Simulation summary

* O vacancy with added 2 H near the interface of amorphous Al2O3 on ZnO(11-20), 0.5 Å into the ZnO from interface 1: hybrid DFT (HSE06) (remark: one site in one model; a metastable level; the passivant doesn't stay bonded at the defect; this method missed its lab check) thermodynamic charge-state transition energy (+3/+2) from the valence band top of ZnO 0.62 eV